DFT results

At the GGA-PBE level, Hf3ZrO8 in Pmm2 shows a maximum distance from O to its first-shell neighbors of 2.077 Å. According to GGA-PBE, La2SO6 in C2/c (+0.8% biaxial strain in the (010) plane) has a maximum distance from O to its first-shell neighbors of 2.442 Å and an ε$_{zz}$ (z normal to the (010) plane) of -0.788 %. According to GGA-PBEsol, orthorhombic chromium orthovanadate in Cmcm ((010) in-plane biaxial strain of +2.4%) (remark: not the ground state) has a maximum distance from O to its first-shell neighbors of 2.010 Å and an ε$_{zz}$ (z normal to the (010) plane) of -2.442 %. According to GGA-PBEsol, WGePbO6 in P2 (at 2 GPa) has a maximum distance from O to its first-shell neighbors of 1.827 Å and a relative volume change of -16.45 %.